{"compound": "m-HfO₂ (111) slab in vacuum (P21/c, 5 cation layers)", "system": "adsorbate density 3 HCl/49 Å² on each face", "method": "r2SCAN+rVV10", "remark": "not checked against measurements; sensitive to the arrangement of H", "spacing between cation layers 1 and 2 (counted from the face with the higher vacuum level) [Å]": 2.826, "spacing between cation layers 2 and 3 (counted from the face with the higher vacuum level) [Å]": 2.819, "spacing between cation layers 3 and 4 (counted from the face with the higher vacuum level) [Å]": 2.809, "spacing between cation layers 4 and 5 (counted from the face with the higher vacuum level) [Å]": 2.809}
{"compound": "a free-standing (101) film of 5 cation layers cut from tetragonal (P42/nmc) ZrO2", "system": "indexed on a 3.6 × 3.6 × 5.2 Å cell, with 2 × (O replaced by 2 F) on each face per 45 Å² cell", "method": "r2SCAN+rVV10", "remark": "not checked against measurements", "spacing between cation layers 1 and 2 (counted from the surface, mean of both faces) [Å]": 3.030, "spacing between cation layers 2 and 3 (counted from the surface, mean of both faces) [Å]": 2.988}